{"formula": "host Ga-O bond close to the interface of an amorphous HfO2 film on amorphous InGa3Zn2O8", "case": "2.2 Å into the amorphous InGa3Zn2O8 from interface 1, total charge 0, reaction: Ga-O + HF → Ga-F + H-O", "xc": "HSE06", "remark": "one path at one site in one model; the bonds that change differ from those named; an end point may not be fully relaxed; the path dips below its start; not checked against measurements", "energy of the reaction-path starting point relative to the neutral site and HF at infinite separation [eV]": -0.05}
{"formula": "amorphous SiO2 with 4.1 OH per nm²", "case": "reaction O-H* + MoF6 → O-MoF5* + HF at a full inhibitor layer of butylphosphonic acid (bound by BuPO3H2 + OH* → PC4H10O3* + H2O; 3.4 per nm²), less one molecule per cell,, 1.45 nm² cell", "xc": "HSE06-D3(BJ)//r2SCAN+rVV10", "remark": "not checked against measurements; one patch of a glass that a learned potential made; the slab has a lower form", "final-state energy with products adsorbed, relative to reactants at infinite separation [eV]": -0.02}